First-principles data

InGaAlTe4 in I-4 was studied in HSE06, where its calculated band gap equals 0.00 eV.
Within rVV10, C2H3N in P21/c (external pressure of 1.5 GPa) (remark: doubtful) is found to have a hole mass (harmonic mean over directions) of 3.594 m_e.
paramelaconite (Cu4O3) (uniaxially strained by -1.5% along [100]) was studied in r²SCAN, where its lattice constant c equals 9.914 Å, its density equals 6.100 g/cm³, its mean distance to the nearest neighbour equals 1.858 Å, its shortest distance from Cu to its first shell of neighbours equals 1.825 Å, its longest distance from Cu to its first shell of neighbours equals 1.978 Å and its mean transverse strain equals 0.374 %. When unstrained Cu4O3 (paramelaconite, tetragonal, I41/amd) is measured, a = 5.84, c = 9.93 Å and the density is 6.04 g/cm³.
Within r²SCAN, Zr4Ti3Al5V4 in I4mm (fixed Zr4Ti3Mn5V4 cell) is found to have a density of states within about 0.4 eV of the Fermi level of 1.044 states/eV per atom.